CaBa₂TeO₆(110) surface [Fm3̄m, No. 225], film 8.9 angstroms in thickness
functional: PBEsol
surface energy per unit area: 1.14 J/m2

FeMn₃(0001) surface [P6₃/mmc, No. 194], film 11.7 angstroms in thickness
functional: PBEsol
vacuum work function: 5.05 eV

Ti2Rh [I4/mmm], Ga substituting for Rh, 1 in 9
functional: r²SCAN
ΔE_sub: 1.30 eV

V₂OF₄ [P1̄, No. 2]
functional: PBEsol+U
highest spin magnetic moment among all atomic sites: 1.983 μB

RuCaB [P4/nmm, No. 129]
functional: HSE06
remark: doubtful
bulk modulus B0: 45 GPa

SnSrRb₂Te₄(001) surface [I4̄2m, No. 121], film 19.9 angstroms in thickness
functional: WC
remark: doubtful: it includes the strain energy of another functional's geometry
surface energy per unit area: 0.44 J/m2

Ni₂BaGe(112̄0) surface [R3̄m, No. 166], film 8.2 angstroms in thickness
functional: r2SCAN+rVV10
vacuum work function: 2.96 eV

Ga₂CaAs₂O₇ [R32, No. 155], S-for-O substitution (2-fold site), 1 in every 21 substituted
functional: vdW-DF3-opt2
calculated largest energy gap near the Fermi level: 3.207 eV
calculated HOMO-LUMO energy gap ΔEHL: 3.207 eV

Pt₃V₂S₃Se₇, 2D sheet
functional: GAM
remark: doubtful
ionization potential: 5.04 eV

Ti₂Zr₂Hf₃N₇(100) surface [C2/m, No. 12], film 9.8 angstroms in thickness
functional: r²SCAN
surface energy per unit area: 2.13 J/m2

LaIrZn [P-6m2], (11-20) surface, 10.8 Å film
functional: PBEsol
surface energy per unit area: 1.24 J/m2

SnZrSe₄ [P2/m, No. 10], 2D sheet, 1L nanosheet
functional: r2SCAN+D3(BJ)
remark: doubtful
vacuum work function: 6.15 eV

PdHfSi₂(010) surface [Pmc2₁, No. 26], film 13.9 angstroms in thickness
functional: PBEsol
vacuum work function: 3.38 eV

PtGeTe [Pca21], (010) surface, 18.9 Å film
functional: HSE06
calculated minimum direct energy gap: 0.716 eV

ZrHf₂S₄Se₂ [C2, No. 5]
functional: HSEsol
remark: doubtful
conduction-band effective mass: 0.56 m₀

ZrSe₂ [P4/nmm, No. 129], As-for-Se substitution (8-fold site), 1 in every 16 substituted
functional: LDA
remark: doubtful: it includes the strain energy of another functional's geometry
ΔE_sub: 0.87 eV